SiHOCH(CH$_3$)$_2$ on Si/Ti-terminated Ti$_5$Si$_3$(0001) | rev-vdW-DF2 (remark: the program warned about an electronic state) | silicon–hydrogen bond length in the adsorbate 1.60 Å